PET-OMat-S (machine-learned potential) predicts that Lu2PBi [#166] has an energy of formation of -1.11 eV/atom.
PBE+rVV10L predicts that an isolated sheet of HfSeTe (remark: doubtful: it includes the strain energy of another functional's geometry) has an energy of formation of -0.99 eV/atom.
DFT (PBE) gives Hf2Zr2H7O [#6] (2/2 superlattice) an energy of formation of -0.85 eV/atom.
DFT (PBEsol) gives ordered Ga0.5Al0.5Bi [#156] an energy of formation of 0.09 eV/atom.
WC predicts that CoNi2Cu3 [#156] (remark: doubtful: it includes the strain energy of another functional's geometry) has an energy of formation of 0.03 eV/atom.
r2SCAN meta-GGA predicts that Sn4TeSSe2 [#123] (3/3 superlattice) (remark: doubtful: it includes the strain energy of another functional's geometry) has an energy of formation of -0.34 eV/atom.
r2SCAN meta-GGA predicts that antifluorite dimagnesium silicide has an energy of formation of -0.20 eV/atom. Experimentally, it has a formation enthalpy of -63.59 kJ/mol (cubic).
r2SCAN meta-GGA gives NaAgAuAs [#38] (1/1 superlattice) (remark: doubtful: it includes the strain energy of another functional's geometry) an energy of formation of -0.26 eV/atom.
PBE+D3(BJ) gives TiSnSe2S2 [#156] (2/2 superlattice) an energy of formation of -0.81 eV/atom.
r2SCAN meta-GGA gives HfSnGeSiO8 [#82] (1/1 superlattice) (remark: doubtful: it includes the strain energy of another functional's geometry) an energy of formation of -2.61 eV/atom.
DFT (PBEsol) gives Na6ZnAlSn [#12] (2/2 superlattice) (remark: doubtful: it includes the strain energy of another functional's geometry) an energy of formation of -0.01 eV/atom.
DFT (PBEsol) gives cubic caesium lead fluoride [#221] an energy of formation of -2.51 eV/atom.